Computed values

According to r2SCAN, Al₂Ni₃Y (space group P6/mmm) has a ΔEf of -0.61 eV/atom.
At the r2SCAN level, Pd₃Zr₂ (space group I4/mmm) shows a volume of 17.8 Å³/atom.
At the r2SCAN level, In₃Au₂Ba₈ (space group Cmmm) shows an unscreened free-electron (Drude) plasma energy of 2.08 eV, a lowest of the three principal unscreened plasma energies of 1.90 eV, a lowest volume plasmon energy Ep of 7.84 eV, a plasmonic quality factor −ε1/ε2 at 633 nm of 0.28, a solar absorptivity of the opaque material of 46 % and a T_lum (film thickness 10 nm) of 39 %.
At the r²SCAN with spin–orbit coupling level, Ta₃NpCs₂O₁₂ (space group R3̄m) shows a spin splitting ΔEVB of 0.00 meV, a VB spin-splitting coefficient α of 0.00 eV Å, a conduction-electron spin splitting of 0.00 meV and a k-linear conduction-band spin-splitting coefficient of 0.00 eV Å.